Computed values

HfZrO$_{4}$ (Pc, No. 7), nitrogen interstitial, total magnetic moment 1 μB for q = +4 and 0 μB for q = +3, metastable configuration at q = +4 by DD-r2SCAN (remark: one charge is never the lowest (negative U)) => mass-weighted displacement ΔQ between charge states +4 and +3 3.34 amu^½ Å, largest single-atom relaxation between charge states +4 and +3 0.16 angstrom
CuAu-I ordered InGaAs$_{2}$, beryllium–sulfur defect pair (Be$_\text{Ga}$–S$_\text{As}$), ordered alloy, lowest-energy configuration for each charge state by HSE06 (remark: not checked against measurements) => lowest eigenvalue of the elastic dipole tensor in charge state 0 (positive for lattice expansion) -7.7 eV, second-largest principal component of the elastic dipole tensor for charge state 0 (positive if the defect expands the lattice) -7.4 eV, P$_{1}$ in the 0 charge state (elastic dipole principal values ordered P$_{1}$ ≥ P$_{2}$ ≥ P$_{3}$, positive for dilatation of the crystal) -6.7 eV
(2,4-dimethylpentadienyl)(ethylcyclopentadienyl)ruthenium adsorbed on bare Mo(110), molecularly adsorbed at 0.89 per nm² by r2SCAN+rVV10 (remark: partly dissociated, with a bond stretched by over 18%) => net QTAIM charge of the adsorbate -1.85 e
gaseous diiodosilane (SiH2I2), Si atom (bonded to 2 H and 2 I), molecule in vacuo by all-electron r2SCAN ΔSCF on r2SCAN+rVV10 geometries => Si 2p3/2 binding energy shift relative to Si bonded to 4 H in gas-phase SiH$_{4}$ 0.85 eV
m-HfO$_{2}$, carbon–lutetium defect pair (C$_\text{O}$–Lu$_\text{Hf}$), charge +2, spin 1/2, on the O site with 3 Hf at a mean 2.08 Å, about C1 symmetry, nucleus: O with 1 C at 1.41 Å and 3 Hf at 2.22 to 2.53 Å, 1.41 Å from the atom with the most spin by r2SCAN on HSE06 geometries => ¹⁷O quadrupolar coupling constant C$_{Q}$ -7.70 MHz, Voronoi spin population of the atom 0.086 electrons
ligand redistribution MoO$_{2}$F$_{2}$(g) + BCl$_{3}$(g) → MoO$_{2}$ClF(g) + BCl$_{2}$F(g) by PW6B95-D3(BJ)//ωB97X-D3(BJ) (remark: not checked against measurements) => H(TS) − H(separated reactants) at 298 K on the singlet (S = 0) surface 12.8 kJ/mol
cubic IrAl (Pm$\bar{3}$m, No. 221), vacancy-mediated migration of iron, replacing iridium, with an iridium-site vacancy as its partner by RPBE on r2SCAN geometries (remark: the same calculation in r2SCAN missed its lab check; may not be converged with the cell's size; an upper bound) => E$_{a}$ for diffusion at constant c$_{v}$ 4.39 eV
Ru(CH3NC(CH3)NCH2)(Me-amd)(CO)2 adsorbed on Ru(0001) precovered with 12.6 Si per nm², 1.59 nm² cell, Me-amd: N,N'-dimethylacetamidinate by rev-vdW-DF2 (remark: this method missed its lab check on clean surfaces; the surface itself rearranges; the layer rearranges into a higher form than its reference, and a lower one may exist; an adsorbed state may be short-lived; the layer has a lower arrangement that the search missed; the search may have missed a lower arrangement of the layer; the clean surface was searched harder than the layer; it binds differently on the clean surface) => weakening of adsorption relative to the clean surface (positive if weaker) 1.67 eV